1. orthorhombic Ru3Ni (No. 47): rev-vdW-DF2 volume per atom 13.1 Å^3/atom
2. wurtz-stannite CZSiS, -1.2% biaxial strain in the (001) plane: PBEsol energy relative to the unstrained structure 2.900 meV atom⁻¹, average of the two in-plane principal stresses (tension taken as positive) -2.091 GPa
3. orthorhombic Nb2CN (No. 74): PET-OMAD-S (machine-learned potential) volume per atom 10.8 Å^3/atom
4. cubic Mg4N (No. 221): revPBE (remark: without LO-TO splitting) highest-frequency Γ mode without LO–TO splitting 406 cm^-1
5. W2MoPd3Si3 (I4mm), on the lattice of W2MoGe3Si3: optB88-vdW DOS within ~0.2 eV of EF 0.901 states/eV per atom
6. cubic ordered In0.75Ga0.25 (No. 225): PBEsol (remark: doubtful: the k-mesh, or the interpolation on it, may be too coarse) DOS within ~0.2 eV of EF 0.475 states/eV per atom, average band velocity magnitude at EF 9.238 10⁵ m/s
7. tetragonal ordered Na0.5Li0.5CuSe (No. 99), +3% uniaxial strain along [001]: PBEsol volume per atom 17.6 Å^3/atom
8. tetragonal MoNbN2 (No. 141): r²SCAN DOS within ~0.2 eV of EF 0.573 states/eV per atom
9. cubic perovskite lanthanum aluminium oxide, +3% uniaxial strain along [110]: PBE hole effective mass (harmonic mean over directions) 0.935 mₑ, energy relative to the unstrained structure 9.443 meV atom⁻¹, uniaxial tensile stress (negative in compression) 9.049 GPa
10. tetragonal RuAg (No. 123): SevenNet-0 (machine-learned potential) minimum optical phonon frequency ω_min at the Γ point (imaginary modes negative) 87.53 cm^-1
11. cubic LiPt7 (No. 225): LDA compression modulus 272 GPa
12. trigonal LiAgGa2O4 (No. 156), +2.4% uniaxial strain along [0001]: PBEsol unit-cell parameter a 3.109 Å, lattice parameter c 23.20 Å, crystal density 5.442 g/cm^3, average nearest-neighbour interatomic distance 1.889 Å, shortest Li nearest-neighbour distance 1.907 Å, longest Li–X distance (X = first-shell neighbor) 2.138 Å